Calculated properties

formula  case  method  remark  thermodynamic charge-state transition energy (+2/+1) measured from the valence band top of amorphous La2O3 [eV]
oxygen vacancy (V_O) close to the interface between amorphous La2O3 and amorphous SiO2  distance to interface 2 = 5.8 Å, in a-SiO2, Si coordination number 2  HISS  one site in one model; a metastable level in HSE06; includes a wider rearrangement of the stack; not converged with the cell's size; an unsure charge correction; the same calculation in HSE06 missed its lab check  5.12